DFT results

formula, case, functional, remark, minimum O(molecule)–H(surface) distance [angstrom], "vertical position of the precursor's Ru atom relative to the topmost non-hydrogen atom of the unperturbed layer, positive above [angstrom]", Bader charge of the adsorbate [e]
amorphous SiO2 with 4.1 OH per 100 Å² of surface, "tricarbonyl(trimethylenemethane)ruthenium adsorbed on a full inhibitor layer of 1,3-diisopropylimidazol-2-ylidene (bound by IiPr + H* → C9H17N2*; 0.7 per nm²), 1.45 nm² cell", r2SCAN+rVV10, one patch of a glass that a learned potential made; the slab has a lower form, 2.38, 0.3, 0.00